Calculated properties

With r2SCAN, we obtain for a neutral Hf vacancy in HfNbRh6 (P4/mmm) (32-atom cell, from the pure elements) a formation energy of 5.57 eV.
Calculations on the neutral nickel vacancy in monoclinic MoNiB₂ (P2₁/m) (32-atom cell, chemical potentials of the pure elements) with PBEsol yield a formation energy of 1.74 eV.
Calculations on a neutral tungsten antisite on the selenium site (next to 2 Mo and 1 V) in orthorhombic WMo₂VSe₈ (Pmm2) (24-atom cell, chemical potentials of the pure elements) with r²SCAN-L (remark: doubtful: it includes the strain energy of another functional's geometry) yield a formation energy of 3.99 eV.
With r2SCAN, we obtain for the neutral hydrogen interstitial in monoclinic PtAu₃ (C2/m) (32-atom cell, Pt-rich growth conditions) a formation energy of 0.53 eV.
With PBEsol, we obtain for the neutral oxygen vacancy in hexagonal TeO₃ (P6₃22) (48-atom cell, O-rich growth conditions) a formation energy of 1.63 eV.
Calculations on the neutral hydrogen vacancy (site 3 of 4) in triclinic AgCN₄H₄ (P1̄) (40-atom cell, chemical potentials of the pure elements) with SevenNet-0+D3(BJ) (machine-learned potential) yield a formation energy of 1.15 eV.
With vdW-DF, we obtain for the neutral nitrogen interstitial in monoclinic ZrTiTe₄ (P2/m) (48-atom cell, chemical potentials of the pure elements) (remark: doubtful: it includes the strain energy of another functional's geometry) a formation energy of 0.17 eV.
With MS-PBEl, we obtain for a neutral zinc antisite on the titanium site (next to 3 N) in trigonal Ti₃ZnCN (P3̄m1) (48-atom cell, chemical potentials of the pure elements) (remark: doubtful: it includes the strain energy of another functional's geometry) a formation energy of 2.25 eV.
Calculations on a neutral manganese antisite on the platinum site (site 3 of 3) in monoclinic MnPt₅ (C2/m) (36-atom cell, Mn-rich growth conditions) with PBEsol yield a formation energy of -0.88 eV.
Calculations on a neutral antimony antisite on the yttrium site (next to 1 Ge, 2 Sb and 3 Se) in triclinic Y₆Ge₂SbSe₃ (P1̄) (36-atom cell, chemical potentials of the pure elements) with r²SCAN+D3(BJ) yield a formation energy of 3.56 eV.
With r²SCAN+rVV10, we obtain for the neutral iridium vacancy in hexagonal CrIr₃ (P6₃/mmc) (24-atom cell, Ir-rich growth conditions) (remark: doubtful: it includes the strain energy of another functional's geometry) a formation energy of 2.51 eV.
With PET-OMat-S+D3(BJ) (machine-learned potential), we obtain for a neutral Li interstitial in LuF3 (Pm-3m) (32-atom cell, Lu-rich) a formation energy of 0.00 eV.